DFT results

An O atom (neighbours Ga at 1.83 Å (which has 4 O), Ga at 1.92 Å (4 O), Ga at 2.15 Å (5 O)) in amorphous oxide with a metal composition of In:Ga:Zn = 1:4:1 (pristine structure from quench run 2, 1 eV line broadening, absolute energy scale set by the measured peak of ZnO) was studied in r2SCAN with a full core hole (remark: not checked against measurements; a learned potential made the glass), where its maximum cross-section σ$_{max}$ of the 1st of 4 O K-edge absorption peaks equals 1.08 Mb, its maximum cross-section σ$_{max}$ of O K-edge absorption peak 2 of 4 equals 1.07 Mb, its O K-edge NEXAFS cross section at the 3rd of 4 maxima equals 0.64 Mb and its absolute height of the 4th of 4 oxygen K-edge XAS peaks equals 0.35 Mb.

An O atom (neighbours Zn at 2.03 Å (which has 4 O), In at 2.16 Å (5 O), In at 2.17 Å (6 O), In at 2.31 Å (5 O)) in a-InGaZnO$_4$ (cooling rate 3 K/ps) (pristine structure from quench run 7, 1 eV line broadening, absolute energy scale set by the measured peak of ZnO) was studied in r2SCAN with a full core hole (remark: not checked against measurements; a learned potential made the glass), where its oxygen K-shell absorption cross-section σ at the spectrum's only peak equals 1.07 Mb.

Within LAK with a full core hole on r2SCAN geometries, an O atom (neighbours Ga at 1.87 Å (which has 4 O), Ga at 1.88 Å (4 O), Ga at 1.97 Å (4 O); 1.99 Å from the defect) at an O vacancy (charge +2; the missing O was bonded to 1 In and 2 Ga; nearest metals Ga at 2.1 Å, Ga at 2.3 Å, In at 2.4 Å, Ga at 3.1 Å and Ga at 3.2 Å) in amorphous In-Ga-O with In:Ga = 1:5 (broadening = 1 eV, energy calibrated to expt. ZnO peak) (remark: not checked against measurements; a learned potential made the glass; includes a lasting rearrangement of the glass) is found to have a maximum cross-section σ$_{max}$ of the 1st of 2 O K-edge absorption peaks of 1.47 Mb and a maximum cross-section σ$_{max}$ of O K-edge absorption peak 2 of 2 of 0.78 Mb.

Within r2SCAN with half a core hole, an O atom (neighbours Ga at 1.83 Å (which has 4 O), In at 2.12 Å (5 O), In at 2.26 Å (6 O)) in amorphous In-Ga-O with In:Ga = 1:2 (pristine structure from quench run 5, 1 eV line broadening, absolute energy scale set by the measured peak of ZnO) (remark: not checked against measurements; a learned potential made the glass) is found to have a maximum cross-section σ$_{max}$ of the 1st of 2 O K-edge absorption peaks of 1.25 Mb and a maximum cross-section σ$_{max}$ of O K-edge absorption peak 2 of 2 of 1.06 Mb.

Within LAK with a full core hole on r2SCAN geometries, an O atom (neighbours Ga at 1.91 Å (which has 4 O), Ga at 1.92 Å (4 O), Ga at 1.95 Å (5 O); 1.63 Å from the defect) at an O vacancy (charge +2; the missing O was bonded to 2 Ga and 1 Zn; nearest metals Ga at 1.8 Å, Zn at 2.4 Å, Ga at 2.5 Å, Ga at 3.2 Å and Ga at 3.5 Å) in amorphous Ga-Zn-O with Ga:Zn = 5:1 (broadening = 1 eV, energy calibrated to expt. ZnO peak) (remark: not checked against measurements; a learned potential made the glass) is found to have a maximum cross-section σ$_{max}$ of the 1st of 3 O K-edge absorption peaks of 1.38 Mb, a maximum cross-section σ$_{max}$ of O K-edge absorption peak 2 of 3 of 0.80 Mb and an O K-edge NEXAFS cross section at the 3rd of 3 maxima of 0.63 Mb.

Within r2SCAN with a full core hole, an O atom (of a hydroxyl; neighbours Zn at 1.95 Å (which has 4 O), Zn at 1.99 Å (4 O), Zn at 2.04 Å (4 O); H at 1.030 Å; 1.03 Å from the defect) at interstitial H (charge +1; as a hydroxyl; nearest metals Zn at 2.4 Å, Zn at 2.6 Å, Zn at 2.6 Å, Zn at 2.6 Å and Zn at 2.7 Å) in amorphous In-Zn-O with In:Zn = 1:2 (broadening = 1 eV, energy calibrated to expt. ZnO peak) (remark: not checked against measurements; a learned potential made the glass; the structure isn't a minimum in HSE06) is found to have a maximum cross-section σ$_{max}$ of the 1st of 3 O K-edge absorption peaks of 0.93 Mb, a maximum cross-section σ$_{max}$ of O K-edge absorption peak 2 of 3 of 1.38 Mb and an O K-edge NEXAFS cross section at the 3rd of 3 maxima of 0.58 Mb.